[ωB97M-V/C-PCM//B3LYP-D4] H₃PO₄-mediated Si–O bond scission in the SiO₂ model cluster Si(OH)₂F-OSi(OH)₃ in water, microsolvated with 1 extra explicit H₂O, c(etchant) = 1 mol L⁻¹, associative mechanism, an alternative to the lowest path found (remark: this method missed its lab check): activation free energy at 25 °C (largest rise from the reactants or any earlier minimum) = 57.9 kJ mol⁻¹
[r2SCAN on HSE06 geometries] AlN, Mo substituting for Al (Mo_Al), charge -1, spin 2, about C1 symmetry, nucleus: Al with 4 N at 1.86 to 1.91 Å, 3.17 Å from the atom with the most spin (remark: the isotropic part lacks core polarization): isotropic hyperfine parameter a for ²⁷Al = 7.21 MHz, axial part b of the aluminum-27 hyperfine interaction (A∥ = A_iso + 2b) = 0.51 MHz